DFT results

## 2H-MoSe2 (P63/mmc), interstitial Au
r²SCAN+rVV10 results
remark: the spin is unsure; a lower state may be missing
number of unpaired electrons in the +1 charge state: 0.0
number of unpaired electrons in the 0 charge state: 1
local magnetic moment on the Au atom in charge state 0, within its PAW sphere: 0.10 Bohr magnetons

## zircon (ZrSiO4), Bi_{Si}
r²SCAN results
number of unpaired electrons in the +1 charge state: 0.0
number of unpaired electrons in the 0 charge state: 1
number of unpaired electrons in the -1 charge state: 0.0
local magnetic moment on the Bi atom in charge state 0, within its PAW sphere: 0.20 Bohr magnetons

## Al3YN4 (Cm), K_{Y}, chemically ordered alloy
r²SCAN results
remark: the spin is unsure
number of unpaired electrons in the -2 charge state: 0.0

## magnesium aluminium oxide spinel (Fd-3m), K_{Mg}
r²SCAN results
number of unpaired electrons in the 0 charge state: 1
number of unpaired electrons in the -1 charge state: 0.0

## ordered AlSb0.75As0.25 (P-43m), C_{i}, chemically ordered alloy
r²SCAN+rVV10 results
remark: the spin is unsure; a lower state may be missing
number of unpaired electrons in the +1 charge state: 1
number of unpaired electrons in the 0 charge state: 0.0
number of unpaired electrons in the -1 charge state: 1
number of unpaired electrons in the -2 charge state: 0.0
local magnetic moment on the C atom in charge state +1, within its PAW sphere: 0.30 Bohr magnetons
local magnetic moment on the C atom in charge state -1, within its PAW sphere: 0.07 Bohr magnetons

## galena (lead monosulfide) (Fm-3m), Sn_{S}
r²SCAN+rVV10 results
remark: the spin is unsure
number of unpaired electrons in the +4 charge state: 0.0

## ceria (ceric oxide), Pd_{i}
r²SCAN results
remark: the spin is unsure; a lower state may be missing
number of unpaired electrons in the +4 charge state: 0.0
number of unpaired electrons in the +3 charge state: 1
number of unpaired electrons in the +2 charge state: 0.0
number of unpaired electrons in the +1 charge state: 1
number of unpaired electrons in the 0 charge state: 0.0
number of unpaired electrons in the -1 charge state: 1

## rhombohedral LaAlO3 (R-3c), interstitial Mo
r²SCAN results
remark: the spin is unsure; a lower state may be missing; the guest may have taken a host atom's site
number of unpaired electrons in the +6 charge state: 0.0
number of unpaired electrons in the +5 charge state: 1
number of unpaired electrons in the +4 charge state: 2
local magnetic moment on the Mo atom in charge state +5, within its PAW sphere: 0.78 Bohr magnetons
local magnetic moment on the Mo atom in charge state +4, within its PAW sphere: 1.54 Bohr magnetons

## 1T-hafnium(IV) sulfide, Ag_{Hf}
r²SCAN+rVV10 results
remark: the spin is unsure; a lower state may be missing
number of unpaired electrons in the -2 charge state: 1
number of unpaired electrons in the -3 charge state: 0.0
local magnetic moment on the Ag atom in charge state -2, within its PAW sphere: 0.23 Bohr magnetons